{"formula": "a-InGaZnO4 cooled at a rate of 3 × 10¹² K/s", "case": "O atom (bonded to 3 In and 1 Ga; 3.29 Å from the defect) at interstitial H (charge +1; as a hydroxyl; nearest metals Zn at 2.4 Å, Zn at 2.5 Å, In at 2.7 Å, Ga at 2.7 Å and Zn at 2.8 Å)", "xc": "LAK on r2SCAN geometries", "remark": "such values missed their lab check; a learned potential made the glass; includes a lasting rearrangement of the glass", "C_Q(¹⁷O) [MHz]": -2.51}